Relaxed structures from a DFT study of P on B's site at the As core of the 90° Shockley partial in BAs (F-43m)

They can include metastable forms and reference structures, such as a clean host or a free molecule. Learned potentials proposed many of the starting structures, and made any amorphous part.

The defect in the dipole's cell (As288B287P, net moment 0.1 μB), relaxed in r2SCAN:
576
Lattice="16.5858 -16.6472 0.0114 18.557 16.6472 -0.0169 0 0 13.5337" pbc="T T T"
As 17.339 -14.204 0.026
B 19.249 -13.498 0.026
As 13.307 -11.423 0.013
As 19.155 -11.427 0.018
B 15.254 -10.729 0.017
B 21.07 -10.711 0.012
As 9.287 -8.674 0.012
As 21.032 -8.661 0.009
As 15.208 -8.648 0.014
B 17.162 -7.965 0.014
As 17.171 -5.889 0.014
As 22.959 -5.946 0.002
B 24.899 -5.31 0.01
B 7.258 -5.174 0.01
B 13.261 -5.171 0.01
B 19.129 -5.209 0.012
As 24.903 -3.291 0.016
As 30.618 -3.183 0.006
As 7.189 -3.08 0.004
As 13.335 -3.085 0.011
As 19.203 -3.135 0.014
B 26.811 -2.586 0.025
B 21.166 -2.463 0.009
B 3.218 -2.432 0.026
B 15.346 -2.413 0.014
As 21.36 -0.388 -0.001
As 32.355 -0.359 -0.003
As 15.562 -0.338 0.027
B 23.349 0.246 -0.001
B 17.543 0.349 0.013
B 1.002 0.356 0.039
As 23.751 2.31 0.005
As 17.79 2.422 0.013
As 30.032 2.422 -0.004
As 6.494 2.488 0.008
As 12.063 2.556 0.025
B 19.784 3.11 0.013
B 31.97 3.146 0.002
B 13.999 3.182 0.012
As 25.871 5.107 0.007
As 14.075 5.234 0.009
As 19.892 5.187 0.01
B 16.019 5.909 0.007
B 21.88 5.861 0.012
B 27.863 5.852 0
As 10.248 7.984 -0.009
As 16.05 7.971 0.006
As 21.909 7.951 0.008
B 23.879 8.643 0.008
B 12.185 8.654 0.009
B 17.993 8.662 0.004
As 12.168 10.699 0.018
As 17.973 10.735 0.003
As 23.861 10.744 0.003
B 14.089 11.403 0.003
B 19.914 11.43 0.003
As 19.838 13.508 0.005
B 15.932 14.192 -0.001
As 2.998 -0.34 0.069
B 6.744 0.392 0.08
B 11.599 0.572 0.299
B 9.948 0.566 0.994
As 9.327 2.543 1.529
As 10.3 -3.006 1.592
B 7.366 5.967 1.645
As 14.427 -14.202 1.714
B 16.35 -13.496 1.716
As 16.246 -11.423 1.71
As 22.042 -11.397 1.695
B 12.304 -10.734 1.708
B 18.178 -10.733 1.709
As 18.134 -8.662 1.705
As 12.259 -8.642 1.7
As 23.93 -8.648 1.679
B 8.294 -7.967 1.707
B 14.225 -7.951 1.708
B 20.071 -7.974 1.703
B 25.875 -7.996 1.696
As 25.863 -5.965 1.703
As 14.231 -5.863 1.709
As 20.075 -5.914 1.703
As 8.29 -5.841 1.697
B 27.787 -5.258 1.723
B 16.209 -5.19 1.709
B 22.016 -5.25 1.697
B 10.279 -5.125 1.651
As 22.065 -3.195 1.701
As 27.746 -3.2 1.738
As 4.244 -3.107 1.72
As 16.284 -3.111 1.713
B 24 -2.565 1.705
B 29.661 -2.515 1.708
B 6.201 -2.368 1.731
B 12.381 -2.352 1.686
B 18.268 -2.43 1.708
As 24.189 -0.528 1.7
As 18.451 -0.353 1.71
As 29.651 -0.439 1.684
B 20.435 0.328 1.696
B 14.685 0.367 1.73
B 33.254 0.358 1.7
As 14.897 2.444 1.704
As 20.74 2.396 1.7
As 3.646 2.454 1.711
As 26.983 2.478 1.716
B 16.86 3.127 1.705
B 22.792 3.051 1.7
B 29.002 3.113 1.7
B 5.524 3.193 1.69
B 11.179 3.308 1.686
As 22.866 5.145 1.699
As 16.965 5.2 1.699
As 28.9 5.199 1.695
As 11.204 5.313 1.692
B 24.871 5.809 1.704
B 13.141 5.944 1.696
B 18.929 5.888 1.699
As 24.885 7.94 1.697
As 13.154 7.983 1.698
As 18.965 7.966 1.697
B 15.086 8.667 1.696
B 20.927 8.656 1.696
As 15.065 10.725 1.695
As 20.91 10.742 1.696
B 16.99 11.427 1.694
B 22.865 11.45 1.695
As 16.916 13.497 1.691
B 18.832 14.202 1.694
As 18.632 16.296 1.701
As 12.722 -0.281 1.77
P 27.475 0.212 1.804
B 3.971 0.374 1.772
As 6.036 -0.268 1.87
As 9.844 -0.235 3.029
B 9.401 -2.299 3.293
B 8.353 3.276 3.252
As 8.332 5.3 3.316
As 17.342 -14.202 3.411
B 19.251 -13.492 3.411
As 13.309 -11.425 3.403
As 19.156 -11.425 3.401
B 15.256 -10.73 3.403
B 21.075 -10.724 3.394
As 9.285 -8.677 3.399
As 15.21 -8.651 3.399
As 21.034 -8.668 3.392
B 17.164 -7.967 3.398
B 22.965 -7.987 3.379
B 11.257 -7.947 3.388
As 17.174 -5.891 3.398
As 22.958 -5.949 3.389
As 11.256 -5.83 3.371
B 24.898 -5.318 3.396
B 13.25 -5.156 3.401
B 19.131 -5.209 3.396
B 7.308 -5.115 3.398
As 24.894 -3.302 3.399
As 30.629 -3.183 3.404
As 13.302 -3.061 3.411
As 19.205 -3.137 3.397
As 7.296 -2.976 3.394
B 21.166 -2.464 3.394
B 3.201 -2.436 3.404
B 15.329 -2.406 3.41
As 21.334 -0.389 3.381
As 32.367 -0.358 3.403
As 2.979 -0.342 3.42
As 15.537 -0.331 3.448
B 23.301 0.243 3.378
B 30.407 0.347 3.397
B 1.005 0.358 3.402
B 11.785 0.397 3.445
B 17.537 0.351 3.421
As 23.742 2.304 3.396
As 17.792 2.424 3.397
As 30.034 2.421 3.398
As 12.027 2.485 3.373
As 6.471 2.556 3.397
B 25.874 2.935 3.444
B 13.975 3.146 3.393
B 19.788 3.109 3.39
B 31.972 3.145 3.391
As 25.871 5.098 3.405
As 14.063 5.214 3.387
As 19.896 5.189 3.388
B 27.863 5.848 3.391
B 16.012 5.895 3.389
B 21.885 5.866 3.385
B 10.252 5.972 3.376
As 10.249 7.998 3.385
As 16.045 7.962 3.385
As 21.917 7.961 3.385
B 12.188 8.66 3.386
B 17.989 8.656 3.387
B 23.894 8.66 3.384
As 12.173 10.702 3.394
As 17.97 10.73 3.385
As 23.888 10.776 3.382
B 14.094 11.403 3.387
B 19.909 11.426 3.385
As 19.829 13.503 3.385
B 15.941 14.192 3.386
B 26.79 -2.581 3.465
As 26.422 -0.57 3.746
B 6.924 0.561 3.695
B 8.568 0.555 4.404
As 9.192 2.522 4.93
As 10.287 -3.006 5.043
As 24.162 -0.555 5.037
B 7.373 5.953 5.032
As 14.422 -14.208 5.106
B 16.348 -13.5 5.105
As 16.245 -11.426 5.097
As 22.04 -11.39 5.094
B 12.292 -10.743 5.091
B 18.178 -10.734 5.095
As 18.133 -8.663 5.091
As 23.934 -8.653 5.066
As 12.256 -8.649 5.081
B 8.291 -7.97 5.089
B 14.223 -7.957 5.089
B 20.071 -7.975 5.086
B 25.871 -7.987 5.086
As 25.864 -5.958 5.093
As 14.233 -5.87 5.087
As 20.076 -5.915 5.088
As 8.288 -5.847 5.086
B 27.799 -5.295 5.103
B 16.211 -5.194 5.089
B 22.016 -5.249 5.083
B 10.272 -5.126 5.068
As 27.779 -3.262 5.115
As 22.061 -3.2 5.089
As 4.224 -3.126 5.087
As 16.292 -3.117 5.092
B 23.994 -2.577 5.089
B 29.652 -2.495 5.082
B 6.16 -2.371 5.084
B 18.276 -2.429 5.09
B 12.332 -2.346 5.124
As 18.473 -0.354 5.097
As 29.497 -0.402 5.057
B 20.449 0.334 5.081
B 3.85 0.37 5.127
B 33.278 0.355 5.092
As 27.011 2.324 5.142
As 14.882 2.443 5.093
As 20.735 2.403 5.08
As 3.642 2.46 5.093
B 16.856 3.123 5.087
B 22.769 3.07 5.071
B 28.974 3.091 5.097
B 5.527 3.212 5.094
B 11.13 3.18 5.061
As 11.177 5.24 5.062
As 16.963 5.199 5.082
As 22.857 5.158 5.075
As 28.891 5.177 5.083
B 24.857 5.831 5.083
B 13.12 5.909 5.076
B 18.929 5.884 5.08
As 24.879 7.948 5.074
As 13.143 7.963 5.076
As 18.964 7.962 5.078
B 15.082 8.649 5.075
B 20.925 8.649 5.077
As 15.067 10.707 5.073
As 20.905 10.734 5.075
B 16.992 11.42 5.077
B 22.858 11.437 5.074
As 16.923 13.492 5.077
B 18.842 14.2 5.08
As 18.663 16.296 5.089
As 5.8 -0.288 5.176
As 12.49 -0.257 5.245
B 27.526 0.278 5.246
B 14.566 0.374 5.152
As 8.674 -0.267 6.408
B 9.135 -2.33 6.668
B 23.373 0.288 6.747
B 30.402 0.299 6.747
B 8.35 3.255 6.662
As 8.323 5.283 6.718
As 17.344 -14.203 6.799
B 19.253 -13.495 6.796
As 13.294 -11.44 6.786
As 19.159 -11.423 6.787
B 15.245 -10.736 6.788
B 21.074 -10.705 6.781
As 9.282 -8.682 6.782
As 15.204 -8.654 6.783
As 21.039 -8.652 6.778
B 11.255 -7.963 6.769
B 17.16 -7.966 6.783
B 22.974 -7.969 6.762
As 11.267 -5.855 6.753
As 17.172 -5.89 6.783
As 22.977 -5.922 6.772
B 24.921 -5.27 6.785
B 7.257 -5.173 6.777
B 13.258 -5.174 6.778
B 19.131 -5.206 6.781
As 24.946 -3.225 6.791
As 30.633 -3.21 6.763
As 7.188 -3.08 6.772
As 13.334 -3.087 6.779
As 19.207 -3.132 6.784
B 26.887 -2.595 6.831
B 21.172 -2.453 6.778
B 3.218 -2.434 6.796
B 15.346 -2.414 6.782
As 21.369 -0.378 6.762
As 32.356 -0.371 6.768
As 3.003 -0.34 6.844
As 15.564 -0.338 6.795
B 17.548 0.35 6.782
B 1.013 0.356 6.817
B 6.744 0.392 6.848
As 17.792 2.423 6.779
As 23.735 2.351 6.752
As 30.009 2.373 6.786
As 6.495 2.487 6.775
As 12.064 2.555 6.791
B 25.823 3 6.772
B 19.787 3.11 6.775
B 31.949 3.13 6.782
B 13.999 3.183 6.777
As 25.851 5.118 6.767
As 14.076 5.235 6.773
As 19.892 5.187 6.773
B 27.843 5.84 6.768
B 10.251 5.947 6.752
B 16.02 5.909 6.773
B 21.879 5.861 6.771
As 10.249 7.979 6.757
As 16.049 7.971 6.771
As 21.908 7.95 6.77
B 12.189 8.641 6.77
B 23.878 8.642 6.77
B 17.994 8.66 6.77
As 12.177 10.679 6.778
As 17.974 10.732 6.77
As 23.86 10.743 6.767
B 14.098 11.386 6.759
B 19.915 11.428 6.77
As 19.839 13.505 6.774
B 15.939 14.184 6.763
As 27.145 -0.596 7.047
B 11.599 0.571 7.065
B 9.948 0.566 7.761
As 9.328 2.542 8.295
As 23.93 -8.651 8.446
B 10.277 -5.125 8.418
As 10.3 -3.006 8.359
As 29.459 -0.533 8.355
B 7.366 5.965 8.412
As 14.419 -14.213 8.482
B 16.345 -13.499 8.484
As 16.243 -11.427 8.478
As 22.043 -11.398 8.462
B 12.26 -10.782 8.474
B 18.178 -10.731 8.476
As 12.237 -8.671 8.466
As 18.137 -8.659 8.472
B 8.29 -7.966 8.473
B 14.21 -7.968 8.475
B 20.076 -7.964 8.47
B 25.873 -8.004 8.461
As 25.866 -5.976 8.468
As 14.224 -5.874 8.476
As 20.087 -5.9 8.47
As 8.289 -5.841 8.463
B 27.8 -5.325 8.495
B 16.204 -5.195 8.476
B 22.034 -5.223 8.465
As 27.796 -3.304 8.518
As 22.097 -3.156 8.469
As 4.245 -3.11 8.488
As 16.282 -3.114 8.481
B 29.693 -2.561 8.46
B 24.05 -2.498 8.478
B 6.201 -2.368 8.499
B 12.38 -2.352 8.453
B 18.268 -2.429 8.476
As 18.457 -0.354 8.479
As 24.199 -0.414 8.458
As 12.722 -0.281 8.536
B 20.45 0.335 8.466
B 33.239 0.348 8.466
B 3.974 0.374 8.543
B 14.685 0.368 8.497
As 26.739 2.301 8.499
As 14.898 2.445 8.471
As 20.738 2.404 8.467
As 3.649 2.453 8.479
B 28.879 2.974 8.465
B 16.863 3.128 8.472
B 22.778 3.068 8.467
B 5.525 3.193 8.458
B 11.179 3.306 8.453
As 28.833 5.114 8.459
As 16.965 5.202 8.466
As 22.859 5.157 8.465
As 11.205 5.309 8.458
B 24.861 5.826 8.47
B 13.142 5.94 8.463
B 18.93 5.888 8.466
As 24.879 7.946 8.463
As 13.156 7.977 8.465
As 18.965 7.965 8.464
B 15.087 8.664 8.463
B 20.927 8.653 8.463
As 15.066 10.721 8.463
As 20.91 10.739 8.463
B 16.991 11.422 8.461
B 22.865 11.447 8.463
As 16.914 13.49 8.458
B 18.83 14.199 8.462
As 18.625 16.291 8.473
As 6.038 -0.269 8.639
B 26.168 0.276 8.579
As 9.844 -0.235 9.796
B 8.353 3.275 10.018
B 22.966 -7.983 10.143
As 11.254 -5.833 10.136
B 9.401 -2.299 10.06
As 32.292 -0.376 10.13
B 30.274 0.304 10.12
As 29.985 2.378 10.14
As 12.027 2.485 10.14
B 31.939 3.121 10.144
As 8.332 5.297 10.081
B 10.253 5.967 10.142
As 10.25 7.99 10.15
B 15.933 14.187 10.15
As 17.342 -14.203 10.174
B 19.251 -13.492 10.176
As 13.29 -11.446 10.163
As 19.156 -11.426 10.167
B 15.242 -10.741 10.165
B 21.075 -10.722 10.16
As 9.281 -8.683 10.161
As 15.204 -8.659 10.163
As 21.036 -8.666 10.158
B 11.25 -7.952 10.152
B 17.159 -7.969 10.163
As 17.173 -5.893 10.163
As 22.964 -5.943 10.154
B 24.904 -5.31 10.153
B 13.247 -5.159 10.167
B 19.132 -5.206 10.161
B 7.308 -5.114 10.165
As 24.918 -3.287 10.161
As 30.625 -3.195 10.175
As 13.301 -3.062 10.177
As 19.21 -3.133 10.162
As 7.296 -2.976 10.161
B 26.833 -2.607 10.204
B 21.172 -2.451 10.159
B 3.199 -2.437 10.171
B 15.328 -2.406 10.176
As 21.348 -0.376 10.163
As 2.976 -0.344 10.188
As 15.537 -0.331 10.213
B 23.319 0.285 10.155
B 1 0.356 10.168
B 11.785 0.398 10.212
B 17.538 0.352 10.187
As 23.72 2.347 10.184
As 17.793 2.425 10.166
As 6.473 2.555 10.163
B 25.817 3.004 10.204
B 13.975 3.147 10.16
B 19.79 3.112 10.162
As 25.848 5.119 10.179
As 14.063 5.215 10.156
As 19.895 5.19 10.158
B 27.842 5.839 10.154
B 16.012 5.897 10.158
B 21.884 5.867 10.159
As 16.043 7.964 10.156
As 21.916 7.961 10.155
B 12.192 8.642 10.16
B 17.989 8.656 10.156
B 23.893 8.661 10.155
As 12.179 10.674 10.172
As 17.968 10.729 10.154
As 23.888 10.776 10.152
B 14.093 11.396 10.162
B 19.908 11.424 10.153
As 19.827 13.5 10.152
As 26.613 -0.6 10.357
B 6.926 0.56 10.462
B 8.569 0.555 11.171
As 9.193 2.522 11.697
As 23.932 -8.657 11.83
As 12.255 -8.649 11.844
B 25.871 -7.993 11.847
B 22.015 -5.248 11.845
B 10.272 -5.125 11.834
As 22.062 -3.197 11.848
As 10.288 -3.005 11.809
B 24 -2.582 11.846
As 24.2 -0.556 11.8
B 33.235 0.353 11.83
B 28.969 3.097 11.84
B 11.13 3.18 11.828
As 11.177 5.24 11.83
As 28.889 5.181 11.84
B 13.121 5.909 11.848
B 18.929 5.885 11.85
B 7.372 5.951 11.797
As 18.964 7.963 11.847
B 20.925 8.649 11.847
B 15.08 8.652 11.849
As 15.063 10.712 11.849
As 20.905 10.734 11.844
B 16.988 11.423 11.846
B 22.858 11.437 11.842
As 16.916 13.496 11.843
B 18.836 14.2 11.845
As 18.64 16.293 11.841
As 14.413 -14.21 11.855
B 16.342 -13.504 11.862
As 16.241 -11.429 11.858
As 22.039 -11.391 11.859
B 12.291 -10.743 11.852
B 18.175 -10.736 11.858
As 18.132 -8.665 11.855
B 8.291 -7.97 11.854
B 14.222 -7.957 11.853
B 20.069 -7.976 11.85
As 25.86 -5.966 11.853
As 14.233 -5.87 11.852
As 20.075 -5.916 11.851
As 8.289 -5.847 11.852
B 27.795 -5.299 11.868
B 16.211 -5.193 11.854
As 27.769 -3.267 11.884
As 4.224 -3.126 11.854
As 16.293 -3.116 11.856
B 29.637 -2.493 11.858
B 6.16 -2.372 11.851
B 18.276 -2.429 11.854
B 12.332 -2.346 11.89
As 18.471 -0.353 11.862
As 29.452 -0.406 11.85
As 5.801 -0.288 11.942
B 20.445 0.335 11.855
B 27.522 0.296 11.891
B 3.851 0.37 11.892
B 14.565 0.374 11.918
As 27.007 2.334 11.851
As 14.882 2.444 11.861
As 20.733 2.405 11.859
As 3.642 2.459 11.858
B 16.855 3.124 11.855
B 22.767 3.072 11.866
B 5.527 3.211 11.859
As 16.962 5.199 11.85
As 22.856 5.159 11.857
B 24.856 5.835 11.857
As 13.143 7.961 11.852
As 24.878 7.95 11.852
As 12.49 -0.256 12.011
As 8.675 -0.266 13.175
B 9.136 -2.33 13.435
B 8.35 3.256 13.429
B 11.262 -7.957 13.534
B 22.964 -7.983 13.526
As 11.27 -5.851 13.518
As 26.484 -0.56 13.458
B 30.399 0.349 13.5
B 25.872 2.951 13.522
As 8.323 5.285 13.485
B 10.251 5.951 13.519
